{"compound": "CoGa2Se3", "space_group": "P-3m1", "method": "r²SCAN+rVV10", "mass density [g cm⁻³]": 5.17, "decomposition energy (negative if stable) [meV/atom]": 63, "cohesive energy (E_coh) [eV/atom]": 3.71}
{"compound": "Zn8Mo3O14", "space_group": "P3", "system": "NSP calculation", "method": "DFT (r2SCAN)", "mass density [g cm⁻³]": 5.84, "cohesive energy (E_coh) [eV/atom]": 4.49}
{"compound": "MgSiAs2", "space_group": "P3m1", "method": "r²SCAN+rVV10", "mass density [g cm⁻³]": 3.77, "decomposition energy (negative if stable) [meV/atom]": 256, "cohesive energy (E_coh) [eV/atom]": 3.34, "D(EF) [per eV per atom]": 0.28}
{"compound": "In3AsS6", "space_group": "Cm", "method": "r²SCAN+rVV10", "mass density [g cm⁻³]": 4.44, "decomposition energy (negative if stable) [meV/atom]": 36, "cohesive energy (E_coh) [eV/atom]": 3.53}